Simulation summary

With r²SCAN, we obtain for a neutral Nb vacancy in Ti2NbSn [P4/mmm] (32-atom cell) a mean outward relaxation of the nearest neighbours around the defect of -0.020 Å and a maximum atomic displacement in the host lattice of 0.065 Å.
Calculations on a neutral V-on-La antisite in MgLa2VO6 [R-3] (30-atom cell) with HSE06 yield a calculated gap between the highest occupied and lowest unoccupied levels of 2.416 eV, a cell spin magnetic moment of 5 μ_B and a maximum local spin moment of 1.875 μ_B.
With r2SCAN+D3(BJ), we obtain for Te incorporated on the Se sublattice (site 5 of 8) in trigonal ZrSn4S2Se8 [P3m1, trigonal] (1 of 24 replaced) an a-axis length of 3.798 Å, a c lattice constant of 30.95 Å, an average bond length at the dopant site (3 nearest neighbors) of 2.874 Å and a relative change in volume per atom of 0.976 %.
With SG4, we obtain for hexagonal tin dibromide(10-11) [P63/m, hexagonal] (t_film = 8.1 Å) an EA of 3.2 eV.
With PBEsol, we obtain for C incorporated on the N sublattice (site 1 of 2) in epsilon-diiron nitride (1 of 9 replaced) a density of states N(E) averaged over approximately EF ± 0.4 eV of 0.995 states/eV per atom, a spin polarisation near the Fermi level of -48.46 %, a cell spin magnetic moment of 24.65 μ_B and a maximum local spin moment of 1.452 μ_B.
Calculations on orthorhombic IrGa2O6 [Pnnm, orthorhombic] with PBEsol (remark: without LO-TO splitting) yield a highest-frequency Γ mode without LO–TO splitting of 725 cm-1.
Calculations on NiB [Cmcm] with PBEsol+DMFT yield a long-time d-shell moment in the paramagnet (maximum over sites) of 0.049 μ_B, a maximum short-time (τ = 0) d-shell moment of 1.054 μ_B and a quasi-particle mass in units of the bare band mass of 1.167.
Calculations on orthorhombic Fr4RbBr5(100) [Immm, orthorhombic] (t_film = 5.1 Å) with HSE06 yield a valence band maximum below the vacuum level of 6.2 eV.